HSE06 on r²SCAN geometries run on low-density a-InGaZnO4 (ρ = 5.24 g/cm³), In atom (neighbours O at 2.02, 2.16, 2.20 and 2.38 Å; nearest metal In at 3.11 Å; 2.03 Å from the defect) with the most spin in its sphere at an O vacancy (charge +1; the missing O was bonded to 3 In and 1 Zn; nearest metals In at 1.6 Å, In at 2.0 Å, In at 2.8 Å, Zn at 2.8 Å and Zn at 3.3 Å) (remark: not checked against measurements; a learned potential made the glass; this method's Ga and In couplings were 30 to 70% too small in two measured radicals; the isotropic part lacks core polarization; this form is never the stable one in HSE06) finished: isotropic hyperfine constant A_iso of ¹¹⁵In = 2002 MHz, principal ¹¹⁵In hyperfine coupling constant of least magnitude = 1930 MHz, second-strongest principal hyperfine coupling to the indium-115 nucleus = 1933 MHz, ¹¹⁵In hyperfine interaction along the principal axis of strongest coupling = 2142 MHz